{"formula": "CuAgHgSnS2Se2", "sg": "P1, triclinic", "xc": "GAM", "ΔH_mix relative to Cu2HgSnS2Se2 (P1) and Ag2HgSnS2Se2 (P1) [meV atom⁻¹]": 7.216}
{"formula": "Cu3AgHg2Sn2S4Se4", "sg": "P1, triclinic", "xc": "LC-ωPBE", "remark": "doubtful: it includes the strain energy of another functional's geometry", "ΔH_mix relative to Cu2HgSnS2Se2 (P1) and Ag2HgSnS2Se2 (P1) [meV atom⁻¹]": 11.49}